DFT results

trigonal MoS2Se2Ta in P3m1, no. 156, 4:4 superlattice by rev-vdW-DF2 (remark: doubtful) -> density of electronic states g(E) within roughly 0.4 eV on either side of the Fermi level 0.368 states/eV per atom
orthorhombic CoGe2Ni2PdSi2 in Pmm2, no. 25, 1:1 superlattice by r2SCAN -> density of electronic states g(E) within roughly 0.4 eV on either side of the Fermi level 0.229 states/eV per atom